First-principles data

Calculations on an O atom (bonded to 2 Ga and 1 Zn; 3.29 Å from the defect) at interstitial H (charge +1; as a hydroxyl; nearest metals Ga at 2.4 Å, Ga at 2.4 Å, Zn at 2.4 Å, Ga at 2.7 Å and Zn at 2.9 Å) in a-In–Ga–Zn–O with cation ratio In:Ga:Zn = 1:2:1 with r2SCAN (remark: not checked against measurements; a learned potential made the glass; without the cell's charged background, about 0.2 eV higher per unit of positive charge; with the core hole its sign may differ) yield an initial-state oxygen 1s core-electron binding energy minus its mean value in the film without defects of -0.01 eV and an O 1s BE shift (initial state only, same atom, defective minus pristine) of 0.11 eV.